Simulation summary

DD-RSH-CAM predicts that a Mg antisite on the Sr site in monoclinic MgO$_6$Sr$_2$Te in C2/m has a transition level above valence band (+2/+1) of 1.34 eV, a transition level below conduction band (+2/+1) of 5.04 eV, a transition level above valence band (+1/0) of 1.64 eV, a transition level below conduction band (+1/0) of 4.75 eV, a transition level above valence band (0/-2) of 5.84 eV and a transition level below conduction band (0/-2) of 0.54 eV.
r2SCAN with HSE06 band edges gives Ni on In's site in InAl7N8 in Cm a transition level above valence band (+2/+1) of 0.12 eV, a transition level below conduction band (+2/+1) of 4.41 eV, a transition level above valence band (+1/0) of 0.70 eV, a transition level below conduction band (+1/0) of 3.83 eV, a transition level above valence band (0/-1) of 2.73 eV and a transition level below conduction band (0/-1) of 1.80 eV.
HSE06 predicts that Sc substituting for Mg in rhombohedral Al$_2$MgO$_6$Ti in R3 (remark: further charges may be stable) has a transition level above valence band (+1/0) of 4.23 eV and a transition level below conduction band (+1/0) of 1.01 eV.
HSE06 predicts that In on Cd's site in BeCdSn2As4 in I-4 (remark: further charges may be stable) has a transition level above valence band (+1/0) of 0.83 eV and a transition level below conduction band (+1/0) of 0.00 eV.
r2SCAN with HSE06 band edges gives an O monovacancy in cubic O$_6$ScY$_3$ in Ia$\bar{3}$ a transition level above valence band (+2/+1) of 3.05 eV, a transition level below conduction band (+2/+1) of 2.31 eV, a transition level above valence band (+1/0) of 4.16 eV, a transition level below conduction band (+1/0) of 1.21 eV, a transition level above valence band (0/-1) of 4.98 eV and a transition level below conduction band (0/-1) of 0.39 eV.
DD-RSH-CAM predicts that F on Te's site in wurtzite BeTe in P63mc has a transition level above valence band (+1/0) of 1.99 eV, a transition level below conduction band (+1/0) of 1.16 eV, a transition level above valence band (0/-1) of 2.00 eV and a transition level below conduction band (0/-1) of 1.15 eV.
HSE06 gives Ba substituting for Cs in trigonal Cs$_2$F$_6$Zr in P$\bar{3}$m1 (remark: further charges may be stable) a transition level above valence band (+1/0) of 8.38 eV and a transition level below conduction band (+1/0) of 0.84 eV.
r2SCAN with HSE06 band edges predicts that Mg substituting for La in hexagonal CoLa$_3$O$_6$S$_3$W in P6$_3$/m (remark: further charges may be stable) has a transition level above valence band (0/-1) of 0.60 eV and a transition level below conduction band (0/-1) of 1.38 eV.
PBE0 predicts that C substituting for Al paired with N substituting for O in α-Al$_2$O$_3$ in R$\bar{3}$c (remark: C_Al–N_O(+4) has rearranged away from the named sites) has a transition level above valence band (+4/0) of 1.90 eV.
In experiments on SZn (zinc blende, F-43m), the defect level above the valence band is 1.2 eV (for Cu, acceptor). r2SCAN with HSE06 band edges predicts that Cu substituting for Zn in cubic SZn (remark: further charges may be stable) has a transition level above valence band (0/-1) of 1.51 eV and a transition level below conduction band (0/-1) of 1.86 eV.
r²SCAN predicts that Al substituting for Mg paired with F substituting for O in MgO has a transition level above valence band (+2/0) of 5.20 eV.
r2SCAN+rVV10 with HSE06 band edges gives interstitial Mo in WMoS4 in Cmm2 a transition level above valence band (+2/+1) of 0.22 eV, a transition level below conduction band (+2/+1) of 1.31 eV, a transition level above valence band (+1/0) of 0.86 eV, a transition level below conduction band (+1/0) of 0.67 eV, a transition level above valence band (0/-1) of 1.31 eV and a transition level below conduction band (0/-1) of 0.22 eV.
HSE06 predicts that interstitial Li in HfI4 in C2/c (remark: further charges may be stable) has a transition level above valence band (+1/0) of 2.27 eV and a transition level below conduction band (+1/0) of 0.59 eV.
HSE06 gives Y substituting for Zr paired with an O monovacancy in monoclinic O$_2$Zr in P2$_1$/c a transition level above valence band (+1/0) of 3.87 eV, a transition level below conduction band (+1/0) of 1.34 eV, a transition level above valence band (0/-1) of 4.47 eV and a transition level below conduction band (0/-1) of 0.73 eV.
HSE06 predicts that the Hg self-interstitial in monoclinic HHgNO$_4$ in P2$_1$/c (remark: further charges may be stable) has a transition level above valence band (+2/0) of 2.22 eV and a transition level below conduction band (+2/0) of 1.56 eV.
HSE06 predicts that S on As's site in BeAs2 in C2/c (site 8f at 0.17 0.06 0.93) has a transition level above valence band (+1/0) of 0.53 eV and a transition level below conduction band (+1/0) of 0.49 eV.